Calculated properties

When rhombohedral HgAs (R-3m) is calculated with r2SCAN+rVV10, the number of 5d electrons per mercury atom in filled states is 10, the mean energy of the filled mercury 5d states measured from the valence band edge is -6.17 eV, the number of 4s electrons per arsenic atom in filled states is 1.8, the mean energy of the filled arsenic 4s states measured from the valence band edge is -10.61 eV, the number of 4p electrons per arsenic atom in filled states is 3.2 and the mean energy of the filled arsenic 4p states measured from the valence band edge is -3.72 eV. When RuBrF3 (Cmmm) is calculated with r2SCAN+rVV10, the energy above the hull (EAH) is 21 meV/atom, the cohesive energy Ec is 3.72 eV/atom and the density is 4.78 g/cc. When Ni4Cu4Ga (I4/mmm) is calculated with r2SCAN, the shear modulus of elasticity is 74.4 GPa, the Young modulus is 196 GPa, the Poisson ratio is 0.32, the density is 9.23 g/cc, the bulk modulus under hydrostatic loading is 180 GPa and the universal anisotropic index is 1.3. When orthorhombic Fe₂NiPd₆ (Fmmm) is calculated with r2SCAN, the number of 3d electrons per iron atom in filled states is 6.4, the band center ε_3d − EF of occupied Fe states is -4.04 eV, the number of 3d electrons per nickel atom in filled states is 8.8, the band center ε_3d − EF of occupied Ni states is -1.92 eV, the number of 4d electrons per palladium atom in filled states is 9.3 and the band center ε_4d − EF of occupied Pd states is -3.06 eV. We ran r2SCAN on the 119Sn nuclear gamma resonance (NGR) spectrum of rhombohedral BaPtSn₂ (R-3m) and found that its tin isomer shift referenced to SnO₂ or CaSnO₃ is 1.98 mm/s, its quadrupole splitting (QS) at the Sn site is 0.05 mm/s, its principal component of the electric field gradient at the tin site is -0.55 ×10²¹ V/m² and its quadrupole asymmetry parameter for tin is 0.00. We ran HSE06 on boron subarsenide (B₆As) and found that its computed bandgap is 3.40 eV. As measured, it has a band gap of 3.2 eV. When monoclinic MgCuZn₁₁ (C2/m) is calculated with r2SCAN, the volume-normalized absorption cross section of a small nanosphere in water (400–700 nm) is 7.5 μm²/μm³ and the volume-normalized absorption cross section of a small nanosphere in water (700–1350 nm) is 2.0 μm²/μm³. When monoclinic CaFeSiO₄·H₂O (Cc) is calculated with r2SCAN+U shifted to the HSE06 gap, the refractive index at 589 nm in a direction 30° from the a axis is 1.70, the refractive index along the b axis at 589 nm is 1.71 and the refractive index at 589 nm at 43° to the c axis is 1.71.